crystal	symmetry	case	functional	remark	result	measured
CoPtNi2Al2	P4mm	-	r²SCAN	-	lowest optical phonon frequency at Γ (imaginary shown as negative) 113.7 cm^-1	-
Co1 Cu2 O2 Se2 Sr2	I4/mmm	(1 0 0) surface, 7.8 Å film	PBEsol	-	vacuum work function 3.80 eV	-
Rb1 Sc1 Te2	R3m	point defect Sb_Te (site 2 of 2), 1 in 14	HSE06	doubtful: it includes the strain energy of another functional's geometry	substitution energy E_sub 2.43 eV	-
Al1 Mo2 Nb2 W1	Cm	-	rev-vdW-DF2	-	theoretical bandgap 0.00 eV	-
Al1 Pt6 Ta1	P4/mmm	-	HSE06	-	density of electronic states g(E) within roughly 0.4 eV on either side of the Fermi level 0.168 states/eV per atom	-
Cu1 Fe1 Pt1	Imm2	-	PBEsol+DMFT	-	largest local d moment surviving at long times in the paramagnet 2.648 μB; max. instantaneous d moment 2.837 μB	-
silver indium selenide	R-3m	point defect Hg_Ag, 1 in 7	r2SCAN-L	-	density of electronic states g(E) within roughly 0.4 eV on either side of the Fermi level 0.272 states/eV per atom	-
N2 Ta1 Zr3	Cmcm	(0 1 0) surface, 11.0 Å film	r²SCAN	-	average nearest-neighbor distance 2.186 angstrom; extent of the slab's atomic coordinates along the surface normal 10.36 angstrom; shortest nearest-neighbor distance 2.045 angstrom	-
Ca1 P1 S3	C2/m	isolated sheet, 2 layers	r2SCAN+D3(BJ)	-	CBM depth below vacuum 4.18 eV	-
Au1 Cu4 La1	F-43m	point defect V_La⁰, 24-atom cell	PBEsol	-	density of electronic states g(E) within roughly 0.4 eV on either side of the Fermi level 0.450 states/eV per atom	-
Cd4SSeTe2	Amm2	I substituting for Se, 1 in 4	HSE06	doubtful: it includes the strain energy of another functional's geometry	substitution energy E_sub 1.23 eV	-
Ga3 Pd1	Cmcm	(1 0 0) surface, 5.1 Å film	HSE06	-	theoretical bandgap 0.00 eV	-
YHfPt6	P4/mmm	-	r²SCAN	-	density of electronic states g(E) within roughly 0.4 eV on either side of the Fermi level 0.490 states/eV per atom	-
Cd1 K4 Mg1 Sn2	P-6m2	(11-20) surface, 13.0 Å film	r²SCAN	-	average nearest-neighbor distance 3.186 angstrom; extent of the slab's atomic coordinates along the surface normal 11.45 angstrom; shortest nearest-neighbor distance 2.778 angstrom	-
Sn1 Ti1 Zr1	I4/mmm	(1 0 0) surface, 7.9 Å film	r²SCAN	-	vacuum work function 4.06 eV	-
Au1 Co2 Zr2	P4/mbm	-	PBEsol	-	ΔHf -0.46 eV/atom	-
As1 Ca1 Pt1	Pmc2_1	(1 1 0) surface, 7.8 Å film	PBEsol	doubtful: the gap is so narrow that the bands may be crossed or inverted	theoretical bandgap 0.06 eV	bulk As1 Ca1 Pt1 (I41md): band gap 0 eV (a metal, no gap)
Se4 Sn1 Ti1	C2/m	isolated sheet, 1 layer	LDA	-	density of electronic states g(E) within roughly 0.2 eV on either side of the Fermi level 0.244 states/eV per atom	-
Co1 Fe3 Ir4 Zr4	P2/m	-	PBEsol	-	theoretical bandgap 0.00 eV	-
Al6 As5 P1	C2	(1 0 0) surface, 12.0 Å film	HSE06	-	average nearest-neighbor distance 2.409 angstrom; extent of the slab's atomic coordinates along the surface normal 10.42 angstrom; shortest nearest-neighbor distance 2.345 angstrom	-
Cd3 Se1 Te3 Zn1	Pmm2	point defect Ga_Cd (next to 1 Se and 3 Te), 1 in 12	LDA	doubtful: it includes the strain energy of another functional's geometry	substitution energy E_sub 0.63 eV	-
Cd7ZnS7Te	R3m	In substituting for Cd (site 4 of 7), 1 in 21	PBEsol	-	theoretical gap between the highest occupied and lowest unoccupied levels 0.000 eV	-
magnesium sesquicarbide	Pnnm	point defect Ni_Mg, 12.5% Ni	GW (G0W0@r2SCAN)	doubtful	theoretical maximum gap around the Fermi energy 1.457 eV	-
As1 Bi2 S1	R-3m	(11-20) surface, 6.0 Å film	PBEsol	doubtful	density of electronic states g(E) within roughly 0.2 eV on either side of the Fermi level 0.484 states/eV per atom	-